Calculated properties

Task: estimate the DD-PBE0 on HSE06 geometries result for a Mg_{Al}-Zr_{Al} pair in AlN (charge -1, spin 1/2, about Cs symmetry, nucleus: Al with 4 N at 1.84 to 1.90 Å, 3.25 Å from the atom with the most spin, mean of 2 alike).
Answer: quadrupole coupling constant C_Q(²⁷Al) 2.90 MHz and atomic spin population (Voronoi partitioning) 0.007 electrons

Q: What does rev-vdW-DF2 give for the surface step MoCl5* + H* → MoCl4* + HCl* on the Mo/Si-terminated (110) surface of tetragonal MoSi2 (remark: this method puts whole depositions too far uphill)?
A: The surface reaction energy ΔE, each adsorbate in its own cell is 0.64 eV.

Task: estimate the RPBE//rev-vdW-DF2 result for the reaction Ru(C2H5)Cp(CO)2* → Ru(CH3CH)Cp(CO)2* + H* on Ru(0001) precovered with 10.1 O per nm² (lateral cell area: 1.59 nm²) (remark: the barrier may be too high, as the path starts above the reactants' lowest state; any barrier to entering the layer is left out).
Answer: E_TS relative to the gas-phase reactant 3.05 eV

Task: estimate the HSE06-D3(BJ)//r²SCAN+rVV10 result for the etch step (*CH2)SiF3 + HCl(g) → *CH3 + SiClF3(g) (HCl breaking the last Si-C back bond) on α-cristobalite SiO2(101) at a single-silanol coverage of 4.9 groups/nm² (1.63 nm² slab model).
Answer: vacuum-referenced energy of the slab's lowest unoccupied state after reaction and desorption of any volatile product -1.28 eV

Task: estimate the r²SCAN molecular dynamics result for the recoil ejection of HfF from the surface of F-modified a-HfO2 (O → 2 F, 2.5 per nm²), initially bare (Hf at z_top − 2.83 Å (z_top = highest atom), HfF kicked as one unit along the outward normal with its shared ligands, bonded to the surface via 3 Hf-O, 3 Hf-F and 1 F-Hf, A = 1.19 nm², T = 0 K, 17.96 eV recoil, single trajectory, fragment = kicked atoms + ligands that went with them − any that came off) (remark: may be off, as the trajectory didn't conserve energy well; a learned potential made the glass).
Answer: KE_⊥ of the departing fragment at 14.07 fs 14.93 eV, KE_⊥ of the departing fragment at 26.33 fs 11.26 eV, KE_⊥ of the departing fragment at 42.69 fs 7.79 eV, KE_⊥ of the departing fragment at 63.1 fs 5.41 eV, KE_⊥ of the departing fragment at 87.46 fs 3.99 eV and KE_⊥ of the departing fragment at 115.94 fs 2.20 eV

Task: estimate the r²SCAN on r²SCAN+rVV10 geometries result for the reaction La-O + NH3 → La-NH2 + H-O of one molecule with one La-O bond in glassy La2O3 (site: one bond selected for low TS energy, length: 2.55 Å, attacked La neighbours: 6 O, leaving O neighbours: 4 La, angles to the bond at O: 89°, 94°, 122°) (remark: barely checked against measurements; a learned potential made the glass; other bonds change too; probably about 0.2 eV too low, to judge by coupled cluster on molecules; the search is unsure in glasses with a metal; the attacked bond doesn't fully break).
Answer: transition-state energy relative to the gas-phase molecule and pristine glass 0.25 eV

Task: estimate the DD-r²SCAN result for Cu on B's site in BN (F-43m) (net spin 3 μB at charge +1 and 2 μB at charge 0) (remark: such values missed their lab check).
Answer: reorganization energy in charge state +1, from the optimized geometry of charge state 0 0.39 eV, mean number of phonons emitted (Huang–Rhys factor) on relaxing in charge state +1 from the charge 0 geometry 4.5, effective phonon energy at charge +1, +1/0 configuration coordinate 65 meV, reorganization energy in charge state 0, from the optimized geometry of charge state +1 0.40 eV, mean number of phonons emitted (Huang–Rhys factor) on relaxing in charge state 0 from the charge +1 geometry 4.6 and effective phonon energy at charge 0, +1/0 configuration coordinate 69 meV

Task: estimate the TASK on r²SCAN geometries result for GaP (F-43m) with Se on 6.25% of the P sites (1.5×10²¹ cm⁻³) (periodic array of neutral dopants, at the undoped r2SCAN lattice, no spin-orbit coupling) (remark: not checked against measurements).
Answer: E(lowest split CBM level, doped) − E_CBM(undoped) -0.156 eV, spectral weight carried by the lowest level arising from the conduction-band-edge splitting 82 %, shift with doping of the next-to-lowest level of the split conduction band minimum (CBM) 0.234 eV and unfolded spectral weight of the second-lowest component of the split conduction band minimum 12 %

Q: What does HSE06-D3(BJ)//r²SCAN+rVV10 give for the ligand transfer F* + SiCl2(CH3)2 → Cl* + SiFCl(CH3)2, which hands Cl to a top Zr atom (originally bonded to 6 F) on (-111) surface of β-ZrF4 (A = 1.80 nm² per surface cell) (remark: r2SCAN+rVV10 missed its lab check on barriers; the barrier may be largely the molecule's release from another site)?
A: The energy barrier from the adsorbed state is 1.06 eV, the energy of the transition state relative to the isolated reactants is 0.36 eV, the reverse barrier from the adsorbed products is 1.06 eV and the E_a,overall (largest rise from any state to a later one, incl. desorption) is 1.06 eV.

Q: What does one-shot HSE06 on r²SCAN+rVV10 orbitals and geometries give for a free-standing (010) film of 6 cation layers cut from polar orthorhombic (Pca21) HfO2 (polar axis c, 2×1 cell, bare, doped with 2 Gd for Hf and 1 O vacancy per 53 Å² cell, dopants in the second cation layer at the face with the higher vacuum level before doping) (remark: not checked against measurements; the k-mesh can miss a band edge; 4f levels left out)?
A: The surface ionization energy, face with the higher undoped-film vacuum level is 8.48 eV, the I_P at the lower-vacuum-level face (pre-doping) is 8.92 eV, the χ, face with the higher vacuum level pre-doping is 2.89 eV, the χ at the face whose vacuum level was lower before doping is 3.33 eV and the computed VBM–CBM gap (counting any surface states) is 5.59 eV.

Q: What does HSE06 hybrid DFT give for interstitial O near the interface of monoclinic ZrO2(001) on amorphous SiO2 (2.4 Å into the monoclinic ZrO2 from interface 1, bonded to 1 O at charge +2, bonded to 1 Si + 1 Zr at charge -2) (remark: one site in one model; a metastable level; the defect moves or rebonds away from this site; this method missed its lab check)?
A: The E_opt(-1→-2) above the valence-band top of monoclinic ZrO2 is 3.72 eV, the reorganisation energy released in charge state -2 after vertical charge transition from -1 is 1.71 eV, the E_opt(-2→-1) above the valence-band top of monoclinic ZrO2 is 0.57 eV, the reorganisation energy released in charge state -1 after vertical charge transition from -2 is 1.43 eV and the mass-weighted displacement ΔQ between charge states -1 and -2 is 3.5 amu^½ Å.

Q: What does r2SCAN meta-GGA give for Ni_Ti at the coincidence-site interface between C54 TiSi2(001) and 3C-SiC(111) terminated by Si (in place of Ti, 1.7 Å from the interface plane, 0.59 nm² per solute atom, 3:7 surface-cell supercell match, 10.7° in-plane twist, strain of 1.6% and 1% applied to SiC, a < b < c) (remark: not checked against measurements; an idealized interface, with no sites tried inside the SiC)?
A: The E_seg vs. substitutional solute in bulk TiSi2 (E_seg < 0: segregation favored) is -1.25 eV.

Q: What does LAK on r²SCAN geometries give for MgZnO2 (space group 26, Pmc2₁) with an F concentration of 6.6×10²⁰ cm⁻³ on O sites (1.56% of them) (ordered alloy, periodic array of neutral dopants, site beside 2 Mg and 2 Zn, at the undoped r2SCAN lattice, site symmetry m, no spin-orbit coupling) (remark: not checked against measurements; another form is close in energy, and other methods may prefer it)?
A: The electron Fermi energy (E_F − E_c) with the donors replaced by host atoms and their electrons compensated by jellium is 0.741 eV.

Task: estimate the rev-vdW-DF2 result for MoOBr4 on Si-terminated Mo5Si3(110) (remark: this method missed its lab check).
Answer: adsorbate binding energy (negative = attractive) -3.86 eV and reaction energy to form it from solid molybdenum and gaseous HBr, H2O and H2 -4.90 eV

Task: estimate the r²SCAN+rVV10 result for the reaction H2S(g) → SH* + H* (dissociative adsorption; SH goes to the In atom and H to the As atom) at two bonded surface atoms (bare In and bare As) on clean InAs(110) (1.57 nm² cell).
Answer: product-state bond length of the newly formed S–In bond 2.43 Å and product-state bond length of the newly formed H–As bond 1.51 Å

Task: estimate the r²SCAN+rVV10 result for the reaction C=C + NH3 → C(NH2)-CH of one molecule with one C=C bond in a-C:H with a hydrogen content of 36 at.% (simulation cell C96H54) (at one 1.32 Å bond picked as typical, with the attacked C bonded to 3 C, and the double bond's other C to 3 C at angles of 116° and 126° to the bond, with the molecule beside it, before it reacts) (remark: the glass is a bond-switching model).
Answer: distance from the attacked C to the double bond's other C 1.33 Å, interatomic distance from the attacked C center to the N of the reacting molecule 3.77 Å, r(N_mol···H_transferred) 1.02 Å and distance from the double bond's other C to the transferred H 2.58 Å

Q: What does RPBE//rev-vdW-DF2 give for the CH3CHCH* → CH3CCH* + H* step on a η2-CuAl(001) slab with Al/Cu termination, Miller indices referred to axes b < c < a?
A: The activation barrier relative to the adsorbed reactant is 1.12 eV.

Q: What does harmonic transition-state theory on rev-vdW-DF2 give for the reaction NiCp(NO)* + H* → Ni(NO)* + CpH* on Ni/Si-terminated NiSi(111) precovered with 2.6 H per nm² (lateral cell area: 1.16 nm²) (remark: this method missed its lab check on clean surfaces' barriers; the layer rearranges into a higher form than its reference, and a lower one may exist; a lower path, on which other bonds change too, may exist; only an estimate, as no saddle converged; may be too fast, as any rise to the separated fragments isn't counted; further bonds break past the saddle)?
A: The log10 k_fwd (s⁻¹ per site, unit coverages) at 200 °C is -6.3, the log10 k_fwd (s⁻¹ per site, unit coverages) at 300 °C is -2.8 and the log10 k_fwd (s⁻¹ per site, unit coverages) at 400 °C is -0.3.

Q: What does PBEsol on HSE06 geometries give for a Ca_{Zr}-H_{i} pair in monoclinic ZrO2 (No. 14) (charge 0, spin 1/2, about C1 symmetry, nucleus: Ca with 1 H at 2.21 Å and 7 O at 2.22 to 2.50 Å, part of the defect, 2.5 Å from the atom with the most spin) (remark: this charge is never the stable one)?
A: The ⁴³Ca quadrupolar coupling constant C_Q is -1.22 MHz and the atomic spin population (Voronoi partitioning) is 0.006 electrons.

Task: estimate the r²SCAN+rVV10 result for the band of the antisymmetric C-H stretch of CH3 bonded to Ga (2 modes per cell) at the reacting site after the step O-GaMe2* + H2O → O-GaMe(OH)* + CH4 (earlier: GaMe3 binds at O-H and loses Me as CH4) on a-InGaZnO4 with 6.9 surface OH sites per nm² (A_cell = 1.2 nm²) (remark: one small patch, and a learned potential made the glass; the product may have lower forms).
Answer: mean length of the bonds involved in the stretch 1.091 Å and longitudinal Cartesian force constant between the bonded atoms 30.8 eV/Å²

Task: estimate the HSE06 (relaxed in HSE06) result for amorphous tin zinc oxide (Sn:Zn = 1:2 in atomic ratio) with interstitial hydrogen (154-atom cell, configuration 4, Fermi energy at the conduction band edge, ½H2 reference) (remark: a learned potential made the glass; the activation energy is too high, to judge by measurements on In-Ga-Zn oxides).
Answer: E_f + E_m (lowest formation energy, long-range migration barrier), q = +1 0.00 eV

Task: estimate the rev-vdW-DF2 result for an ordered monolayer of the phosphonic acid C18H39O3P (R-PO(OH)2 → RPO3* + H2, R = octadecyl) on clean Pt(111) single-crystal surface (remark: this kind of calculation missed its lab check).
Answer: surface coverage that minimizes the energy per molecule (out of 3.75, 4.28 and 5) 4.28 molecules/nm²

Q: What does DD-PBE0 on HSE06 geometries give for a F_{O}-Hf_{Al} pair in theta-Al2O3 (charge -1, spin 1/2, on the O site with 3 Al at a mean 1.83 Å and the Al site with 6 O at a mean 1.93 Å, about C1 symmetry, nucleus: Hf with 5 O at 2.07 to 2.38 Å and 1 F at 2.20 Å, part of the defect and with the most spin)?
A: The atomic spin population (Voronoi partitioning) is 0.446 electrons.

Q: What does PBEsol (partly with r²SCAN force constants) + T-matrix and Boltzmann transport give for Bi_{Si} in β-Si3N4 (Bi shifted off its lattice site (interstitial-like, adjacent vacancy), net defect charge -1, no phonon scattering by carriers, direction-averaged) (remark: the same calculation in r2SCAN missed its lab check on dopants that give free carriers; the defect's scattering is probably a little low; this method makes the pure crystal's conductivity far too high)?
A: The phonon thermal conductivity at 300 K and a defect density of 1 × 10¹⁷ cm⁻³ is 161 W/(m·K), the lattice component of the thermal conductivity at 300 K with 1 × 10¹⁸ defects per cm³ is 152 W/(m·K), the phonon thermal conductivity at 300 K and a defect density of 1 × 10¹⁹ cm⁻³ is 113 W/(m·K) and the phonon thermal conductivity at 300 K and a defect density of 1 × 10²⁰ cm⁻³ is 43.6 W/(m·K).

Task: estimate the PBE0-D3(BJ)//ωB97X-D3(BJ) result for the reactant complex (RC) for the ligand-exchange reaction ScH2Cl + BH3 → ScH3 + BH2Cl in the gas phase (multiplicity: singlet) (remark: not checked against measurements).
Answer: H_rel (298 K, separated reactants as zero) -262.5 kJ/mol

Task: estimate the r²SCAN-D4//ωB97X-D3(BJ) result for the gas-phase addition Mo((CH3)3CN)2Cl2 + BCl3 → Mo(BCl2NC(CH3)3)((CH3)3CN)Cl3 (remark: not checked against measurements).
Answer: enthalpy of the singlet transition state relative to the separated reactants at 298 K 10.2 kJ/mol

Q: What does rev-vdW-DF2 give for adsorbed N2 on Ir(100) (remark: this method missed its lab check on binding energies)?
A: The harmonic ΔG_ads at 200 °C, 10 Pa is 0.40 eV, the harmonic ΔG_ads at 300 °C, 10 Pa is 0.62 eV and the harmonic ΔG_ads at 400 °C, 10 Pa is 0.83 eV.

Q: What does r²SCAN with semicore states give for a Ga atom (bonded to 4 O at 1.82 to 1.87 Å) (the higher in coupling of 2 such) in amorphous gallium zinc oxide with an atomic Ga:Zn ratio of 5:1 (defect-free, melt-quenched sample 8) (remark: such values missed their lab check; a learned potential made the glass)?
A: The ⁷¹Ga quadrupole coupling C_Q (eQV_zz/h) is 12.1 MHz.

Task: estimate the HISS result for a normal Al–O bond near the interface of SiO2 with the polar faces of Al0.25Ga0.75N (0.1 Å into the amorphous SiO2 from interface 1, the metal face, (0001), of Al0.25Ga0.75N against SiO2, total charge 0, reaction: Al-O + H2 → Al-H + H-O) (remark: one path at one site in one model; the reactants have a lower arrangement; not checked against measurements).
Answer: E_IS relative to neutral site + H2(g) 0.05 eV

Q: What does ωB97M-V//ωB97X-D3(BJ) give for the gas-phase dissociative ionization e⁻ + SeH(hmds) → Se(hmds) + H⁺ + 2 e⁻ (hmds: bis(trimethylsilyl)amido) (remark: not checked against measurements)?
A: The thermodynamic threshold (T = 0 K) is 16.25 eV.

Task: estimate the G0W0@ωB97X-D3(BJ)//ωB97X-D3(BJ) result for gaseous ZrCl3(OPh) (name: trichloro(phenoxo)zirconium) (remark: not checked against measurements).
Answer: ionization energy of occupied level 19, counted from the highest, degenerate levels grouped 19.9 eV, ionization energy of occupied level 20, counted from the highest, degenerate levels grouped 20.3 eV, ionization energy of occupied level 21, counted from the highest, degenerate levels grouped 23.5 eV, ionization energy of occupied level 22, counted from the highest, degenerate levels grouped 24.0 eV, ionization energy of occupied level 23, counted from the highest, degenerate levels grouped 24.5 eV and ionization energy of occupied level 24, counted from the highest, degenerate levels grouped 26.6 eV

Q: What does r2SCAN meta-GGA give for a Mg_{Si}-V_{C} pair in 4H-SiC (No. 186) (4H polytype, charge -2, Cs symmetry, local vibrational mode: the 3rd highest of 3, mostly of atoms other than the defect's Mg, in a phonon gap)?
A: The fraction of the mode's kinetic energy on a C atom 2.16 Å from the defect's Mg atom is 0.45, the fraction of the mode's kinetic energy on a nearby Si atom (largest contribution among 3 such atoms) is 0.07, the fractional contribution of a nearby silicon atom to the kinetic energy of the mode (2nd highest of 3 such contributions) is 0.06, the mode kinetic energy fraction on the 3rd-largest contributor of 3 nearby Si atoms is 0.06, the kinetic energy fraction of the mode localized on the larger contributor of the 2 C neighbors at 2.10 Å from the defect Mg is 0.03 and the mode kinetic energy fraction on the defect Mg is 0.03.